SmRh6InB2 (Fm-3m) was studied in PBEsol, harmonic, where its softest optical mode frequency at q = 0 in GGA-PBEsol (negative if unstable) equals 61 1/cm, its PBEsol wavenumber of the highest mode at q = 0 with no LO-TO correction equals 670 1/cm, its PBEsol-calculated frequency of the lowest-lying cell-doubling phonon (negative for an unstable mode) equals 65 1/cm, its largest imaginary phonon frequency from PBEsol (shown as negative, 0 if none) equals 0 1/cm, its upper edge of the PBEsol phonon spectrum equals 670 1/cm and its ⟨ωph⟩ from PBEsol equals 228 1/cm.